CsNaTa2O6 [Amm2] by HSE06@PBE -> calculated bandgap 4.08 eV
PrRuSi [P4/nmm] by HISS -> net spin moment 0.82 μB/atom